formula, space group, case, theory, remark, result
amorphous In-Ga-Zn-O (In:Ga:Zn = 5:1:6), -, "O atom (neighbours Zn at 1.97 Å (which has 4 O), Zn at 2.06 Å (5 O), In at 2.09 Å (6 O)), defect-free, quenched sample 3, 1 eV broadening, energy scale calibrated to ZnO's measured peak", LAK with a full core hole on r2SCAN geometries, such values missed their lab check; a learned potential made the glass, "X-ray absorption peak energy Ep (O K edge, 5th of 5 peaks) 546.1 eV"
Ga2O3, C2/m, "β-gallia-type structure, axes b < c < a, β = 104°, in biaxial tension in (100), equal strains in the plane, free along its normal", RPBE, -, in-plane Cauchy stress (σ1 + σ2)/2 under 0.8% biaxial strain 1.61 GPa; in-plane Cauchy stress (σ1 + σ2)/2 under 2% biaxial strain 3.86 GPa; in-plane Cauchy stress (σ1 + σ2)/2 under 4% biaxial strain 7.12 GPa; in-plane Cauchy stress (σ1 + σ2)/2 under 5% biaxial strain 8.39 GPa; in-plane Cauchy stress (σ1 + σ2)/2 under 6% biaxial strain 9.43 GPa
unsupported (011) nanosheet comprising 4 cationic layers of orthorhombic Pca21-ZrO₂, -, "polar axis c, 1×2 cell, with 1 × (O²⁻ added on the positive face and O²⁻ taken off on the negative face) per 76 Å² cell, faces named by its polarization as cut", one-shot HSE06 on r2SCAN+rVV10 orbitals and geometries, "not checked against measurements; the film left that phase as it relaxed, and what it became depends on the search; the k-mesh can miss a band edge", ionisation energy of the positively polarised face 7.33 eV; ionization potential (IP) of the negative polar face 6.61 eV; P+ surface electron affinity 2.34 eV; electron affinity of the negative polar surface 1.62 eV; theoretical VBM–CBM gap (counting any surface states) 4.99 eV
the reaction Al(CH3)2ClF* + TaF4* → Ta(CH3)F4* + Al(CH3)ClF* on Al-terminated Al3Ta(110), -, -, rev-vdW-DF2, this method puts whole depositions too far uphill, reaction energy for separately adsorbed reactants and products -0.09 eV
Ir_6/α-cristobalite SiO₂(101) with 4.9 single Si–OH groups per nm², -, "lowest form found, unreacted with the surface", r2SCAN+rVV10, this method missed its lab check; may include a change of the surface itself; rests on an intact structure that is metastable against reacting with the surface; the program warned about an electronic state, "binding energy per atom relative to isolated adatoms (positive = bound) 3.00 eV; reaction energy for cluster(N) → cluster(N−1) + isolated adatom, all adsorbed 4.52 eV; energy per atom above the bulk-metal reference 3.26 eV; Eb/n relative to isolated gas-phase atoms (positive = bound) 4.32 eV; energy cost of dividing into two surface-bound clusters with 4 and 2 atoms 4.64 eV; energy cost of dividing into two surface-bound clusters with 3 and 3 atoms 5.02 eV"
SiH₄(a) → SiH₃(a) + H(a) on the Mo(110) surface with a preadsorbed silicon density of 10.7 atoms/nm², -, 1.12 nm² cell, rev-vdW-DF2, this method missed its lab check on clean surfaces' barriers; it binds differently on the clean surface; the clean surface's value is doubtful, "TS energy shift, covered minus clean surface, gas-referenced 2.48 eV"
polar orthorhombic (Pca21) Hf₀.₅Zr₀.₅O₂ with In on 12.5% of the cation sites and compensating vacancies on 3.12% of the O sites, -, "stress-free, one quasi-random Hf14Zr14In4O62 cell, single domain, axis 1 the long one and 3 along the polarization as counted from fluorite", GGA-PBEsol, not checked against measurements; functionals disagree widely, "piezoelectric tensor component d33 -0.4 pm/V; film piezoelectric modulus d33,f under substrate clamping, along c -1.50 pm/V"
regular Al-O bond near the interface of Al2O3 on GaN(0001), -, "1.6 Å into the amorphous Al2O3 from interface 1, the Ga face, (0001), of GaN against Al2O3, total charge 0, reaction: Al-O + H2O → Al-OH + H-O", HSE, "one path at one site in one model; the bonds that change differ from those named; more than one step, with one saddle converged; not checked against measurements", transition-state energy relative to the isolated neutral site and gas-phase H₂O 1.42 eV
Sc substituting for Mo in free-standing monolayer 2H-MoTe₂, -, -, r2SCAN+rVV10, not checked against measurements, "formation energy for charge state q = 0, with μ_Sc from hexagonal close-packed Sc and μ_Mo from body-centered cubic Mo -0.83 eV"
gas-phase dissociation SiH3(hfac)⁻ → SiH3 + hfac⁻, -, hfac: hexafluoroacetylacetonato, ωB97M-V//ωB97X-D3(BJ), not checked against measurements, dissociation energy (T = 0 K) 2.21 eV
(3NH₂ + NH₃)/AlN(0001) with one adsorbate on each top-layer Al, -, "F atom (bonded to Al of the surface; accepting 2 H bonds from N) of reacted HF (split into F (on Al) and H (on N)), coverage 1.00 per nm²", HSE06 ΔSCF on r2SCAN+rVV10 geometries, "its lab check passed, but had no case like this; the slab has an unscreened polarization field; the slab's own field lowers the top's lines by roughly 0.55 eV against the substrate's; other products may be lower", fluorine 1s ionisation energy referred to the adsorbate-free surface's vacuum level after calibration against a single measured line 688.80 eV
rhombohedral LaAlO₃, R3̄c, "copper dopant on an aluminum site, in its lowest form at each charge", HSE, "rough, as the host's stress is far from linear; the supercell may bias an open shell's anisotropy; not checked against measurements", "slope of the defect formation energy versus biaxial strain in the (001) plane (tensile positive) for charge state 0 -84 meV/%; strain derivative of the defect formation energy under uniaxial tension along [100], charge state 0 -18 meV/%"